formula & space group & case & theory & remark & CBM depth below vacuum [eV] \\
\hline
In$_2$NP & Pmc2$_1$, No. 26 & (110)-oriented surface, t$_{film}$ = 13.3 Å & r2SCAN+D4 & - & 4.7 \\
InGaSe$_2$ & P3m1, No. 156 & sheet, 3-layer-thick film & r2SCAN+D4 & doubtful & 4.8 \\